| compound | symmetry | theory | K0 [GPa] |
|---|---|---|---|
| monoclinic Ba3PO2N2H | C2/c | r2SCAN | 65 |
| rhombohedral NaLiTlMgSbSe4 | R3m | r2SCAN | 37 |
| Bi2SbSe3 | P-3m1 | r²SCAN+rVV10 | 35 |
| monoclinic NbV2S4 | P21/m | r2SCAN | 67 |